Calculated properties

ilmenite-type MgO$_{3}$Ti was studied in an optimally tuned hybrid (PBE-based), where its calculated difference between the minimum direct gap and the fundamental gap with the optimally tuned hybrid functional equals 0.02 eV, its tuned short-range exact-exchange mixing parameter equals 25.2 % and its spatial spread of the Wannier orbital on which the hybrid functional is tuned equals 1.00 Å².

N$_{2}$W (P6$_{4}$22) was studied in an optimally tuned hybrid (PBE-based, with a spin-orbit correction), where its calculated difference between the minimum direct gap and the fundamental gap with the optimally tuned hybrid functional equals 0.09 eV.

Cu2Ga2TeS3 (C2) was studied in an optimally tuned hybrid (PBE-based, with a spin-orbit correction), where its calculated difference between the minimum direct gap and the fundamental gap with the optimally tuned hybrid functional equals 0.00 eV.

gamma-BrCu (F-43m) was studied in an optimally tuned hybrid (PBE-based, with a spin-orbit correction), where its calculated difference between the minimum direct gap and the fundamental gap with the optimally tuned hybrid functional equals 0.00 eV.